Computed values

Calculations on a neutral As vacancy (site 1 of 2) in As2 In4 N1 P1 in No. 160 (32-atom cell, from the pure elements) with LDA (remark: doubtful: it includes the strain energy of another functional's geometry) yield a formation energy of 1.89 eV. Calculations on a neutral P-on-Nb antisite in NbP in I41md (36-atom cell, Nb-rich) with SevenNet-0 (machine-learned potential) yield a formation energy of 4.45 eV. Calculations on a neutral Te-on-Bi antisite defect (site 2 of 2) in Bi2 Ge1 Sb2 Te7 in No. 156 (36-atom cell, from the pure elements) with LDA yield a formation energy of 1.14 eV. Calculations on a neutral Y-on-Sc antisite in ScGaYAlN4 in Pm (32-atom cell, from the pure elements) with r2SCAN+D3(BJ)-ATM (remark: doubtful: it includes the strain energy of another functional's geometry) yield a formation energy of 0.44 eV. Calculations on a neutral S vacancy (site 3 of 3) in Zn4S3Se in P3m1 (32-atom cell, from the pure elements) with PBEsol yield a formation energy of 3.80 eV. With r2SCAN+rVV10, we obtain for a neutral Sc-on-In antisite defect in Ga2 In1 N6 Sc3 in No. 156 (48-atom cell, from the pure elements) a formation energy of -4.54 eV. With rev-vdW-DF2, we obtain for a neutral W-on-Te antisite defect in Nb1 S2 Te2 W1 in No. 187 (24-atom cell, from the pure elements) a formation energy of 2.70 eV. With PBEsol, we obtain for a neutral B vacancy (3-fold site) in B2 N1 P1 in No. 156 (36-atom cell, from the pure elements) (remark: doubtful) a formation energy of 0.19 eV. Calculations on a neutral Ga-on-P antisite defect in Ga1 P1 in No. 166 (28-atom cell, Ga-rich) with RPBE (remark: doubtful: it includes the strain energy of another functional's geometry) yield a formation energy of 1.36 eV. With r2SCAN, we obtain for a neutral O vacancy in Na3 O4 V1 in No. 121 (under +2.4% of biaxial strain in the (001) plane, 32-atom cell, from the pure elements) (remark: doubtful: it includes the strain energy of another functional's geometry) a formation energy of 5.24 eV. With PBEsol, we obtain for a neutral N vacancy in willemite-II Si3N4 (28-atom cell, Si-rich) a formation energy of 3.37 eV. Calculations on a neutral Cu vacancy in Ba1 Cu2 O5 Y1 in No. 123 (36-atom cell, from the pure elements) with r2SCAN (remark: doubtful: it includes the strain energy of another functional's geometry) yield a formation energy of 2.69 eV. Calculations on a neutral P interstitial in TaNb5AsP5 in Cm (36-atom cell, from the pure elements) with PBEsol (remark: doubtful) yield a formation energy of 2.63 eV. With r2SCAN+rVV10, we obtain for a neutral Ni-on-Pd antisite defect in Ni2 Pd1 Pt1 Si4 in No. 6 (32-atom cell, from the pure elements) (remark: doubtful: it includes the strain energy of another functional's geometry) a formation energy of 0.16 eV. Calculations on a neutral Ta vacancy (next to 8 Ta) in ordered Ta0.75Nb0.25 in No. 225 (32-atom cell, Ta-rich) with r2SCAN+rVV10 yield a formation energy of 3.22 eV. With LDA, we obtain for a neutral Ta vacancy in ZrTaB4 in P6/mmm (24-atom cell, from the pure elements) (remark: doubtful: it includes the strain energy of another functional's geometry) a formation energy of 2.98 eV. With PBE+D3(BJ), we obtain for a neutral S self-interstitial in ordered WS0.5Se1.5 in No. 31 (24-atom cell, from the pure elements) a formation energy of 2.28 eV. With PBEsol, we obtain for a neutral O self-interstitial in Hf1 Mg1 O3 in No. 161 (40-atom cell, from the pure elements) a formation energy of 1.39 eV. Calculations on a neutral P vacancy in Al1 In1 P1 Sb1 in No. 160 (28-atom cell, from the pure elements) with r2SCAN yield a formation energy of 3.23 eV. Calculations on a neutral Al vacancy in Al2 Ru1 in No. 123 (24-atom cell, Ru-rich) with SevenNet-0 (machine-learned potential) yield a formation energy of 1.53 eV. With PET-MAD-S 1.6 (machine-learned potential), we obtain for a neutral Bi-on-Sb antisite defect (site 3 of 3) in Bi1 Sb7 in No. 160 (32-atom cell, Sb-rich) a formation energy of 0.02 eV. With MACE-MPA-0 (machine-learned potential), we obtain for a neutral Ag vacancy in AuAgIn in F-43m (24-atom cell, from the pure elements) a formation energy of 0.39 eV. Calculations on a neutral Nb vacancy in C3 Nb1 Ta2 in No. 187 (36-atom cell, from the pure elements) with r2SCAN yield a formation energy of 4.14 eV. Calculations on a neutral Cu-on-Ag antisite defect in Ag1 Br4 Cu3 in No. 111 (under -2% of biaxial strain in the (001) plane (on the ordered crystal's own axes), 32-atom cell, from the pure elements) with PBE yield a formation energy of 0.15 eV. Calculations on a neutral Cd-on-Zn antisite in CdHg2ZnTe4 in I-4 (32-atom cell, from the pure elements) with PBEsol yield a formation energy of 0.08 eV. With PBEsol, we obtain for a neutral O vacancy (next to 3 Sc) in Al1 O6 Sc1 Y2 in No. 187 (30-atom cell, from the pure elements) a formation energy of 6.35 eV. Calculations on a neutral As self-interstitial in ordered In0.5Ga0.5As in No. 115 (24-atom cell, from the pure elements) with r2SCAN (remark: doubtful: it includes the strain energy of another functional's geometry) yield a formation energy of 3.17 eV. Calculations on the neutral O interstitial in Se in No. 152 (27-atom cell, from the pure elements) with r2SCAN+D3(BJ) (remark: doubtful: it includes the strain energy of another functional's geometry) yield a formation energy of 0.20 eV. With rSCAN, we obtain for the neutral H interstitial in cubic Laves phase ZrV2 (24-atom cell, V-rich) (remark: doubtful: it includes the strain energy of another functional's geometry) a formation energy of -0.95 eV. With PBE, we obtain for a neutral N vacancy (next to 3 Ge) in Ge3Si3N8 in R3 (28-atom cell, from the pure elements) (remark: doubtful) a formation energy of 2.30 eV. With LDA, we obtain for a neutral W-on-Ti antisite defect in N3 Ta1 Ti1 W1 in No. 156 (24-atom cell, from the pure elements) (remark: doubtful: it includes the strain energy of another functional's geometry) a formation energy of 2.34 eV. Calculations on a neutral Si vacancy (site 5 of 7) in ordered Ge0.125Si0.875 in No. 6 (32-atom cell, Ge-rich) with AM05 (remark: doubtful: it includes the strain energy of another functional's geometry) yield a formation energy of 3.59 eV.